rhombohedral CGe2Pb (R3m) (-0.8% biaxial strain in the (11-20) plane) was studied in LDA, where its DOS within ~0.2 eV of EF equals 0.050 states/eV per atom, its strain energy per atom equals 1.525 meV atom⁻¹ and its direction-averaged in-plane stress σip (positive for tension) equals -1.628 GPa. Within PBE, rhombohedral ordered GaP0.5Sb0.5 (R3m) (remark: doubtful) is found to have a DOS within ~0.2 eV of EF of 0.045 states/eV per atom. NbWCN (P3m1) (+2.25% biaxial strain in the (0001) plane, other dimensions held) was studied in LDA, where its DOS within ~0.2 eV of EF equals 0.169 states/eV per atom and its mean magnitude of the group velocity on the Fermi surface equals 3.083 10⁵ m/s. Within r²SCAN, cubic lanthanum hexaboride (Pm-3m) (at 8 GPa) is found to have a DOS within ~0.2 eV of EF of 0.117 states/eV per atom. orthorhombic InS4Sb (Cmmm) (at 8 GPa) was studied in PBEsol (remark: doubtful), where its DOS within ~0.2 eV of EF equals 0.149 states/eV per atom. rhombohedral As2MgSn (R3m) (+3% uniaxial strain along [0001]) was studied in LDA (remark: doubtful), where its DOS within ~0.2 eV of EF equals 0.117 states/eV per atom. Within r²SCAN+rVV10, W5Co (Cmmm) (at 2.5 GPa) is found to have a DOS within ~0.2 eV of EF of 0.595 states/eV per atom, a spin polarization near EF of 8.26 % and a maximum local spin moment of 1.804 μ_B. Within LDA, hexagonal MoS2Se2Ta (P-6m2) is found to have a DOS within ~0.2 eV of EF of 0.490 states/eV per atom. trigonal HfN3RuTi (P3m1) (on the lattice of HfZrTiN3) was studied in LDA, where its DOS within ~0.2 eV of EF equals 0.576 states/eV per atom. B1 lutetium monosulfide was studied in r²SCAN+rVV10, where its DOS within ~0.2 eV of EF equals 0.404 states/eV per atom and its mean magnitude of the group velocity on the Fermi surface equals 9.704 10⁵ m/s. tetragonal Fe2PdPt (P4/mmm) (-2% biaxial strain in the (100) plane) was studied in optB86b-vdW, where its DOS within ~0.2 eV of EF equals 0.648 states/eV per atom, its mean magnitude of the group velocity on the Fermi surface equals 4.066 10⁵ m/s, its spin polarization near EF equals -50.85 %, its maximum local spin moment equals 2.842 μ_B, its strain energy per atom equals 9.942 meV atom⁻¹ and its direction-averaged in-plane stress σip (positive for tension) equals -6.090 GPa. Within PBEsol, tetragonal HfNbO4 (P-4m2) (+1.5% uniaxial strain along [100]) is found to have a DOS within ~0.2 eV of EF of 0.649 states/eV per atom, a strain energy per atom of 2.006 meV atom⁻¹ and a stress along the uniaxial loading direction (positive for tension) of 4.326 GPa. δ-CuTi (P4/mmm) (+3.6% uniaxial strain along [100], other dimensions held) was studied in r²SCAN, where its DOS within ~0.2 eV of EF equals 1.286 states/eV per atom, its mean magnitude of the group velocity on the Fermi surface equals 3.686 10⁵ m/s, its strain energy per atom equals 7.016 meV atom⁻¹ and its stress along the uniaxial loading direction (positive for tension) equals 4.097 GPa. Within r²SCAN, a sheet of S4WZr (+1% uniaxial strain in its plane, at right angles to a shortest lattice vector) is found to have a DOS within ~0.2 eV of EF of 0.512 states/eV per atom. Within PBEsol, hexagonal LaPt5 (P6/mmm) (-1.5% biaxial strain in the (0001) plane) (remark: doubtful) is found to have a DOS within ~0.2 eV of EF of 0.623 states/eV per atom. Within PBEsol, cubic platinum monohydride (Fm-3m) is found to have a DOS within ~0.2 eV of EF of 0.261 states/eV per atom and a mean magnitude of the group velocity on the Fermi surface of 7.396 10⁵ m/s. Within WC, AlB2-type holmium diboride (-1% biaxial strain in the (0001) plane) (remark: doubtful) is found to have a DOS within ~0.2 eV of EF of 4.569 states/eV per atom and a spin polarization near EF of -91.84 %. Within LDA, monoclinic cobalt monogermanide (C2/m) (+2.4% biaxial strain in the (001) plane) is found to have a DOS within ~0.2 eV of EF of 0.613 states/eV per atom. Within revPBE, monoclinic AsNbP3W (Cm) (+2.4% biaxial strain in the (001) plane) is found to have a DOS within ~0.2 eV of EF of 0.454 states/eV per atom. hexagonal AgGeN4Sc2 (P-6m2) was studied in r²SCAN (remark: doubtful), where its DOS within ~0.2 eV of EF equals 0.173 states/eV per atom. Within LDA, monoclinic B4Co2FeNi (Pm) (at 8 GPa) (remark: doubtful) is found to have a DOS within ~0.2 eV of EF of 0.278 states/eV per atom. monoclinic PdPt3Si4 (Pm) (+1% uniaxial strain along [100]) was studied in PBE, where its DOS within ~0.2 eV of EF equals 0.249 states/eV per atom, its strain energy per atom equals 0.844 meV atom⁻¹ and its stress along the uniaxial loading direction (positive for tension) equals 1.828 GPa. Within PBE, fcc platinum is found to have a DOS within ~0.2 eV of EF of 1.900 states/eV per atom and a mean magnitude of the group velocity on the Fermi surface of 4.002 10⁵ m/s. Within r²SCAN, hexagonal cobalt disilicide (P6/mmm) is found to have a DOS within ~0.2 eV of EF of 0.981 states/eV per atom, a mean magnitude of the group velocity on the Fermi surface of 3.125 10⁵ m/s, a spin polarization near EF of -54.85 % and a maximum local spin moment of 1.383 μ_B.